Calculated properties

Formula	Space group	Case	Theory	Remark	Result	measured
BaGd₂PdO₅	P4/mbm	-	hybrid DFT (HSE06)	doubtful: it includes the strain energy of another functional's geometry	formation energy per atom -2.74 eV per atom	-
(112̄0) Ni₂SnSb surface	P6̄m2	thickness t = 7.8 Å	r2SCAN+rVV10	-	density of states N(E) averaged over approximately E_F ± 0.2 eV 0.692 states/eV per atom	-
(100) Sr₂MnO₃F surface	P4/nmm	thickness t = 7.6 Å	DFT (r2SCAN)	not the ground state	E_vac − E_VBM 3.80 eV	-
(112̄0) barium metastannate surface	R3̄	thickness t = 8.5 Å	AM05	-	calculated energy band gap 2.41 eV	bulk BaSnO3 (perovskite, Pm-3m): band gap 3.1 eV